Calculated properties

Within DFT (r2SCAN), Cu2SY8 [C2/m, monoclinic] is found to have a magnetization M of 0.00 μB/atom.

Within DFT (r2SCAN), Ga6La2Mg [P-3m1, trigonal] is found to have an avg. Bader vol. (La) of 23.3 Å^3, an avg. Bader vol. (Mg) of 6.9 Å^3 and an avg. Bader vol. (Ga) of 22.8 Å^3.

CuO3V [Im-3, cubic] was studied in hybrid DFT (HSE06), where its maximum absolute local magnetic moment on V (atomic-sphere integration) equals 0.75 μB and its maximum absolute local magnetic moment on Cu (atomic-sphere integration) equals 0.70 μB.

Within DFT (r2SCAN), Mg8Pt6Sc [R-3, rhombohedral] is found to have an elastic constant C15 of -0.8 GPa.

Within r²SCAN+rVV10, InTe3V [P21/m, monoclinic] is found to have a hole mass 4° off [10−1] of 1.1 m_e, a b-axis hole effective mass of 1.6 m_e and a hole mass 11° off [101] of 3.4 m_e.

Ag13Ga5 [Pm, monoclinic] was studied in DFT (r2SCAN), where its Ag 4d partial density of states at the Fermi level per eV per Ag atom equals 0.046, its Ga 4s partial density of states at the Fermi level per eV per Ga atom equals 0.080 and its Ga 4p partial density of states at the Fermi level per eV per Ga atom equals 0.39.

Within r²SCAN+rVV10, La3Ag3Sb4 [I-43d] is found to have a ΔH_f of -0.91 eV atom⁻¹.

BrHoO4W [P-1, triclinic] was studied in DFT (r2SCAN) (remark: 4f levels left out), where its pressure derivative of the band gap equals -25.1 meV/GPa, its computed derivative of the band gap with respect to ln V equals 1.43 eV, its computed derivative of the smallest direct gap with respect to ln V equals 1.66 eV and its bulk modulus B equals 57.1 GPa.

HfFe4B2 [P42/mnm] was studied in DFT (r2SCAN), where its magnetization M equals 1.20 μB/atom.

CaO6SbSr2 [P21/c, monoclinic] was studied in DFT (r2SCAN), where its bulk modulus B equals 114 GPa.

Mg4Si4Sr3 [Immm, orthorhombic] was studied in DFT (r2SCAN), where its volume per atom equals 23.8 Å³/atom.

TiAl3-type Pd3Tl [I4/mmm] was studied in DFT (r2SCAN), where its avg. Bader charge (Pd) equals -0.15 e and its avg. Bader charge (Tl) equals 0.44 e.

Within DFT (r2SCAN), CaLiPt2Si2 [P-3m1, trigonal] is found to have a width of the photon-energy range with hyperbolic dispersion of 0.52 eV and an interband ε_2 averaged over 800–2500 nm of 16.

Within r²SCAN+rVV10, Y6Bi2As3Te [C2/m] is found to have a modulus of rigidity (G) of 47.8 GPa, a Young's modulus of 118 GPa, a negative ratio of transverse to axial strain of 0.23, a mass density of 6.62 g/cm^3, a bulk modulus B of 73.1 GPa and an elastic anisotropy (universal index) of 0.77.

Within r²SCAN+rVV10 shifted to the HSE06 gap, TlLuS2 [P63/mmc] is found to have a static refractive index n(0) of 2.63, an ε_∞ of 6.91, a 589 nm refractive index of 2.81, a birefringence in the long-wavelength limit of 0.091, a birefringence at 589 nm of 0.106 and a photon energy hν at the 1 per micron onset of direct absorption of 3.19 eV.

Within DFT (r2SCAN), MgZr2Rh2 [Immm] is found to have an interband imaginary permittivity ε″ at 0.5 eV of 43, an interband imaginary permittivity ε″ at 0.75 eV of 28, an interband imaginary permittivity ε″ at 1 eV of 31, an interband imaginary permittivity ε″ at 1.25 eV of 30, an interband imaginary permittivity ε″ at 1.5 eV of 23 and an interband imaginary permittivity ε″ at 2 eV of 17.